Simulation summary

Task: estimate the r²SCAN result for NbTaAs2 (Imm2) (+1.6% (100) biaxial strain).
Answer: longest distance from As to its first shell of neighbours 2.641 Å and strain normal to the (100) plane -1.374 %